Simulation summary

Q: What does a mean-field microkinetic model on optB88-vdW//rev-vdW-DF2 (worse than guessing on published processes) give for thermal atomic layer deposition of Rh on Rh(111) using Rh(CH₂CHCH₂)(CO)₂, HI and H₂, pulsed in that order (doses: 10 Pa for 2 s then 100 Pa for 10 s then 100 Pa for 10 s, with 5 s purges) (remark: this model missed its lab check; the model has no sink for the precursor's carbon, so any that stays limits growth; unlimited, CVD-like growth from an endless supply of gas, with solid C favoured)?
A: The net Rh growth per cycle (300 °C) is 73 atoms/nm² and the net Rh growth per cycle (400 °C) is 3100 atoms/nm².